{"compound": "La₂GeI₂", "space_group": "No. 166", "method": "HSE06", "computed band gap [eV]": 0.65}
{"compound": "AlTi₂C MAX phase", "method": "PBE", "E_form [eV per atom]": -0.71}